First-principles data

crystal	symmetry	case	experimental value	functional	remark	average electron effective mass [mₑ]
rhombohedral KH3F4	R-3c, No. 167	-	-	PBE	-	0.62
cubic CdAg6Cl8 (cadmium silver chloride)	Fm-3m, No. 225	-	-	GFN1-xTB (tight binding)	-	0.76
monoclinic Ba2LaNbO6 (barium lanthanum niobium oxide)	C2/m, No. 12	under biaxial strain of -0.75% in the (010) plane	-	AM05	-	0.75
monoclinic TiSi2O6	C2, No. 5	-	-	PBEsol	doubtful	5.71
rutile-type SiO2	-	-	SiO2 (amorphous): electron mass = 0.5 m_e (film, tunnelling effective mass, thermally grown thin oxide, Fowler-Nordheim tunnelling)	PBE	-	0.42
orthorhombic YAgSe2 (yttrium silver selenide)	P2_12_12_1, No. 19	-	-	mBJ	-	1.14
orthorhombic Pb2TiHfO6 (lead titanium hafnium oxide)	Pmm2, No. 25	under biaxial strain of -1% in the (001) plane	-	optB88-vdW	doubtful	1.09
Ga3AlP4	R3m	at 3 GPa	-	PBE	-	0.41
orthorhombic Li8SiGeO8	Amm2, No. 38	-	-	PBE	-	0.64
orthorhombic Ta2VNbO10 (tantalum vanadium niobium oxide)	Amm2, No. 38	pressurized to 20 GPa	-	PBE	doubtful	2.36
rock-salt NaCl	Fm-3m	-	-	LDA	-	0.37
trigonal GeBi3SbTe7	P3m1, No. 156	under biaxial strain of +2.4% in the (0001) plane	-	GLLB-SC	-	0.14
rhombohedral Zn2SnGeO6	R3, No. 146	under biaxial strain of +2.25% in the (0001) plane	-	r2SCAN	-	0.22
rock-salt RbF	-	-	-	PBE	-	0.48
Sc2In2AlN5	R3m	-	-	LAK	-	0.51
monoclinic Ge4SSe2Te	Pm, No. 6	+1.12% shear deformation between [100] and [010]	-	rev-vdW-DF2	doubtful	0.22
InGaAlN3	Imm2	+3.6% biaxial strain in the (001) plane, other dimensions held	-	PBEsol	-	0.12
Mg8S7Se	P3m1	-	-	vdW-DF2	-	0.25
trigonal La2S2Se	P-3m1, No. 164	-	-	PBEsol	-	0.77
rhombohedral MgZnSn2O6 (magnesium zinc tin oxide)	R3, No. 146	-	-	PBE	-	0.23
tetragonal ZrOS	-	under biaxial strain of -1.2% in the (110) plane	-	GLLB-SC	-	0.41
rhombohedral PbCdSe2 (lead cadmium selenide)	R-3m, No. 166	-	-	LDA	doubtful: the gap is so narrow that the bands may be inverted	0.19
monoclinic WMoS2Se2	Pm, No. 6	under biaxial strain of +3% in the (001) plane	-	r2SCAN	doubtful	0.53
monoclinic GaTaCl8 (gallium tantalum chloride)	P2, No. 3	-	-	PBE+D3(BJ)	doubtful	4.16
MnTiO3-II	-	under biaxial strain of -3% in the (0001) plane	-	PBE	doubtful	2.29
trigonal BaMg2P2 (barium magnesium phosphide)	P-3m1, No. 164	ε_biax = +2.25% in the (0001) plane, all other strains zero	-	LDA	-	0.38
tetragonal RbAgO (rubidium silver oxide)	I4/mmm, No. 139	ε_biax = -1.5% in the (100) plane, all other strains zero	-	WC	-	0.51
tetragonal K2NaCl3 (potassium sodium chloride)	I4/mmm, No. 139	under biaxial strain of -3% in the (001) plane	-	PBE+D3(BJ)	-	0.43
TiGeSiN4	Pm	-	-	PBEsol	-	1.34
trigonal InGaAlP3 (indium gallium aluminum phosphide)	P3m1, No. 156	-	-	PBEsol	-	0.13
SnCdSe2 (tin cadmium selenide)	-	two-dimensional crystal, +0.75% uniaxial strain along the shortest lattice vector	-	r2SCAN	-	0.33
orthorhombic Ge2SSe	Pmn2_1, No. 31	under biaxial strain of -1.2% in the (010) plane	-	TASK	-	0.29